Simulation summary

| Crystal | Space group | Theory | Energy relative to the P63mc phase [meV atom⁻¹] |
|---|---|---|---|
| hexagonal SiC (silicon carbide) | #194 | GFN1-xTB (tight binding) | 853.8 |